PBEsol on r²SCAN geometries gives an added Zn atom in a-MoN (inserted into the largest voids, then relaxed, average over sites) (remark: the same calculation in r2SCAN missed its lab check; a learned potential made the glass; some hops end in hardly any well; other atoms move most in some hops; single hops understate the barrier to diffusion) a minimum single-hop barrier of 0.94 eV and a solution energy at the easiest hop's saddle against bulk Zn of 1.59 eV.